{"compound": "RuNi", "space_group": "R-3m", "system": "(11-20) facet, 6.5 Å thin film", "method": "DFT-r2SCAN", "surface energy per unit area [J/m2]": 2.72}
{"compound": "HfZrSn₂S₈", "space_group": "Pm", "system": "two-dimensional crystal, N = 2 layers", "method": "DFT (LDA)", "E_vac − E_CBM [eV]": 5.63}
{"compound": "chalcopyrite CuInSe₂", "space_group": "I-42d", "system": "(110) facet, 8.3 Å thin film", "method": "PBEsol+D3(BJ)", "remark": "doubtful: it includes the strain energy of another functional's geometry", "surface energy per unit area [J/m2]": 0.64}
{"compound": "antifluorite Mg₂Sn", "system": "(111) facet, 15.6 Å thin film", "method": "DFT-PBEsol", "E_vac − E_CBM [eV]": 3.19}
{"compound": "Sr₂Cl₂BrI", "space_group": "R3m", "method": "revPBE+D3", "computed lowest direct bandgap [eV]": 4.893}
{"compound": "Tl₂PbSnTe₄", "space_group": "C2/m", "system": "(100) facet, 22.2 Å thin film", "method": "DFT (LDA)", "density of states within about 0.2 eV of the Fermi energy [states/eV per atom]": 0.605}
{"compound": "wurtzite ZnTe", "space_group": "P63mc", "system": "(10-10) surface, 3.7 Å film", "method": "DFT-PBEsol", "ionization potential [eV]": 5.38, "lab value": "ZnTe (F-43m): ionisation energy 5.79 eV"}
{"compound": "PtSeTe", "space_group": "P3m1", "system": "substitutional Bi impurity at the Te site (BiTe), 1/9 substitution", "method": "SCAN", "density of states within about 0.4 eV of the Fermi energy [states/eV per atom]": 0.250}